{"formula": "HfTaAl2", "sg": "Cmmm", "xc": "GGA-PBEsol", "bulk modulus K [GPa]": 140}
{"formula": "NbTiSi", "sg": "I4mm", "xc": "MACE-MPA-0 (machine-learned potential)", "bulk modulus K [GPa]": 150}
{"formula": "Rb2ThAu2Te4", "sg": "C2/m", "xc": "r2SCAN meta-GGA", "bulk modulus K [GPa]": 19}
{"formula": "Nb2Mg4O9", "sg": "P63/m", "xc": "SevenNet-l3i5+D3(BJ) (machine-learned potential)", "bulk modulus K [GPa]": 127}
{"formula": "thortveitite-type V2Cd2O7", "xc": "GGA-PBEsol", "bulk modulus K [GPa]": 93}
{"formula": "CuLaSe2", "sg": "C2/m", "xc": "r2SCAN meta-GGA", "bulk modulus K [GPa]": 53}
{"formula": "CaRhSiN", "sg": "P4/nmm", "xc": "PET-OMAD-S (machine-learned potential)", "bulk modulus K [GPa]": 120}
{"formula": "Mg3Ir2Ag", "sg": "P4/mmm", "xc": "SevenNet-l3i5 (machine-learned potential)", "bulk modulus K [GPa]": 99}